Computed values

At the r2SCAN+rVV10 level, the band of the torsion of OH bonded to Si (mixed with the bend of SiH bonded to two N and O; the lower in wavenumber of 2 such; one mode per cell) at the reacting site after the step Hf-O-H* + SiH(NMe2)3 → Hf-O-SiH(NMe2)2* + HNMe2 (earlier: HfCl4 binds at O-H and loses Cl as HCl, then H2O replaces the grafted group's Cl with OH, releasing HCl (three times)) on α-cristobalite SiO2(101) with a single-silanol density of 4.9 nm⁻² (1.6 nm² cell) (remark: such values missed their lab check in r2SCAN+rVV10; the product may have lower forms) shows a ν̃_harm of 831 cm^-1 and a harmonic wavenumber ν̃ of the deuterated analogue (D instead of H) of 645 cm^-1.